Computed values

Ru₂AgCu₃ in Amm2, pressure: 3 GPa by AM05 => density of states N(E) averaged over approximately E_F ± 0.2 eV 1.209 states/eV per atom
Sr₂IrCd in Cm by r²SCAN => density of states N(E) averaged over approximately E_F ± 0.2 eV 0.697 states/eV per atom, mean Fermi velocity ⟨v_F⟩ 4.204 10⁵ m/s, Hill shear modulus 7.80 GPa, E_Hill 21.12 GPa, Poisson's ratio (Hill) 0.355, longitudinal wave speed c_L in a polycrystal 2.495 km s⁻¹
α-hafnium, biaxially strained by +1% in the (101̄0) plane by HSE => density of states N(E) averaged over approximately E_F ± 0.2 eV 0.499 states/eV per atom, mean Fermi velocity ⟨v_F⟩ 5.442 10⁵ m/s, energy difference ΔE with respect to the unstrained lattice 2.883 meV/atom, average in-plane stress (σ_xx + σ_yy)/2 (tensile > 0) 2.209 GPa
ScGa₂Al₃ in P4̄m2 by r²SCAN => density of states N(E) averaged over approximately E_F ± 0.2 eV 0.437 states/eV per atom
Ti₂Al in P6₃/mmc by GGA-PBEsol => density of states N(E) averaged over approximately E_F ± 0.2 eV 1.131 states/eV per atom
SrRh₄P₃ in P4/mmm by LDA => density of states N(E) averaged over approximately E_F ± 0.2 eV 0.343 states/eV per atom
V2WSi6 in C222 by rSCAN => density of states N(E) averaged over approximately E_F ± 0.2 eV 0.421 states/eV per atom
ZrNb2WP4 in Pmm2 by HISS => density of states N(E) averaged over approximately E_F ± 0.2 eV 0.212 states/eV per atom
MgYCu4 in F-43m, on the lattice of MgYCo4 by r²SCAN => density of states N(E) averaged over approximately E_F ± 0.2 eV 0.418 states/eV per atom
Y5SbAs4 in Immm by GGA-PBEsol => density of states N(E) averaged over approximately E_F ± 0.2 eV 0.133 states/eV per atom, Hill shear modulus 49.56 GPa, E_Hill 122.8 GPa, Poisson's ratio (Hill) 0.239, longitudinal wave speed c_L in a polycrystal 4.982 km s⁻¹, polycrystalline shear wave velocity 2.918 km s⁻¹
La₂PSe in R3̄m by r2SCAN+D3(BJ)-ATM => density of states N(E) averaged over approximately E_F ± 0.2 eV 0.386 states/eV per atom, mean Fermi velocity ⟨v_F⟩ 6.161 10⁵ m/s
In₂GaNSb₂ in P3m1, biaxially strained by -1.5% in the (112̄0) plane by OFR2 => density of states N(E) averaged over approximately E_F ± 0.2 eV 0.194 states/eV per atom